[r2SCAN+rVV10] OH adsorbate on the (110) face of fluorinated rutile SnO2, 4.7 terminal F/nm² and 4.7 bridging F/nm², coverage 0.78 per nm², intact: shortest O_ads–Sn_surf bond distance = 2.32 angstrom, d_min(H···F) for O-H···F hydrogen bonds donated by the adsorbate = 1.76 angstrom, maximum change in O–H bond length upon adsorption = 0.025 angstrom